DFT results

When Ge/Ce co-substituted Pca2₁ Hf0.5Zr0.5O2 (Ge on 3.12% of cation sites, Ce on 3.12% of cation sites) (zero stress, single Hf15Zr15GeCeO64 SQS, lowest-energy unconstrained switching path found, 32 f.u. reversed) is calculated with DFT (r2SCAN) (remark: not checked against measurements), the ferroelectric switching barrier is 27.6 meV per formula unit.